Calculated properties

Within r2SCAN+rVV10, Ta<sub>2</sub>RhIrSn<sub>2</sub> (P-4m2, tetragonal) is found to have a mass per unit volume of 12.72 g/cm³, an energy above the convex hull of competing phases of -1 meV/atom and an energy of cohesion of 6.74 eV per atom.
MgS<sub>2</sub>O<sub>7</sub> (C2/c, monoclinic) was studied in PBE, where its mass per unit volume equals 2.47 g/cm³, its energy above the convex hull of competing phases equals 13 meV/atom and its energy of cohesion equals 4.57 eV per atom.